Computed values

1. Cu$_5$Pt (space group No. 12), (100) face, 20.9 Å thick: DFT (PBEsol) DOS within ~0.2 eV of E$_F$ 0.349 states/eV per atom
2. rock-salt TiN (space group Fm-3m), (110) surface, 7.5 Å film: DFT (PBEsol) DOS within ~0.2 eV of E$_F$ 0.490 states/eV per atom
3. Ag$_3$Pd (space group No. 187): DFT (PBEsol) DOS within ~0.2 eV of E$_F$ 0.360 states/eV per atom, average Fermi velocity 8.739 10⁵ m/s
4. Ti$_2$HfN$_3$ (space group No. 139), (110) face, 6.5 Å thick: r²SCAN+rVV10 DOS within ~0.2 eV of E$_F$ 0.352 states/eV per atom
5. AuHf$_2$ (space group No. 139), (001) face, 5.9 Å thick: DFT-LDA DOS within ~0.2 eV of E$_F$ 2.092 states/eV per atom
6. AgIrTe$_4$ (space group No. 14), (010) face, 13.2 Å thick: DFT (PBEsol) DOS within ~0.2 eV of E$_F$ 0.352 states/eV per atom
7. silicon carbide (SiC) (space group No. 194), (10$\bar{1}$0) face, 7.4 Å thick: DFT (PBEsol) DOS within ~0.2 eV of E$_F$ 0.418 states/eV per atom
8. MnCoAlSi (space group F-43m): DFT (PBEsol) (remark: doubtful) DOS within ~0.2 eV of E$_F$ 0.725 states/eV per atom
9. TiFe, (110) film, about 8 Å thick, with Co for the outermost Fe: rev-vdW-DF2 DOS within ~0.2 eV of E$_F$ 0.526 states/eV per atom
10. molybdenum phosphide (MoP), (10$\bar{1}$0) thin film, ~8 Å thick, outermost P replaced by C: DFT (PBEsol) DOS within ~0.2 eV of E$_F$ 0.625 states/eV per atom
11. Pb$_4$AuRh (space group No. 97): DFT (PBE) DOS within ~0.2 eV of E$_F$ 0.537 states/eV per atom
12. zirconium disulfide (ZrS$_2$) (space group No. 194): PBE+D3(BJ) (remark: doubtful) DOS within ~0.2 eV of E$_F$ 0.180 states/eV per atom
13. Ag$_5$Li$_2$ (space group No. 12), (100) face, 9.6 Å thick: DFT (PBEsol) DOS within ~0.2 eV of E$_F$ 0.304 states/eV per atom
14. NiRuGe$_2$ (space group No. 4), (001) face, 9.5 Å thick: r2SCAN meta-GGA DOS within ~0.2 eV of E$_F$ 0.526 states/eV per atom
15. CsCl-type CuY, (110) face, 4.8 Å thick: DFT-LDA DOS within ~0.2 eV of E$_F$ 1.171 states/eV per atom
16. SiTe2 (space group P-3m1): r²SCAN+D3(BJ) DOS within ~0.2 eV of E$_F$ 0.404 states/eV per atom, average Fermi velocity 5.451 10⁵ m/s
17. CSi$_3$ (space group No. 160), (11$\bar{2}$0) face, 5.0 Å thick: DFT (PBEsol) DOS within ~0.2 eV of E$_F$ 0.358 states/eV per atom
18. TiWO$_4$ (space group No. 65), (010) face, 13.9 Å thick: DFT (PBE) DOS within ~0.2 eV of E$_F$ 0.684 states/eV per atom
19. molybdenum (Mo) (space group No. 229), (110) face, 15.7 Å thick: DFT (PBEsol) DOS within ~0.2 eV of E$_F$ 0.791 states/eV per atom
20. CuC$_2$N$_2$S$_2$ (space group No. 2), ultrathin sheet, 2 ML: DFT (PBEsol) (remark: not the ground state; doubtful: the run may have ended in a false, metastable or unconverged electronic or spin state) DOS within ~0.2 eV of E$_F$ 0.477 states/eV per atom, spin polarisation in the vicinity of the Fermi level 0.99 %, maximum local spin moment 0.039 μ_B
21. LiInO (space group No. 123), (110) face, 6.4 Å thick: DFT (PBE) DOS within ~0.2 eV of E$_F$ 0.187 states/eV per atom
22. CoFe, (110) thin film, ~10 Å thick, outermost Co replaced by Ti: r2SCAN meta-GGA (remark: doubtful) DOS within ~0.2 eV of E$_F$ 0.617 states/eV per atom, spin polarisation in the vicinity of the Fermi level -26.46 %, maximum local spin moment 2.953 μ_B
23. Ni$_2$FeTi$_2$Zr (space group No. 11), (010) face, 6.2 Å thick: DFT (PBEsol) (remark: doubtful) DOS within ~0.2 eV of E$_F$ 0.861 states/eV per atom
24. ordered Zr$_{0.5}$Ti$_{0.5}$Si (space group No. 31): DFT (PBE) DOS within ~0.2 eV of E$_F$ 0.293 states/eV per atom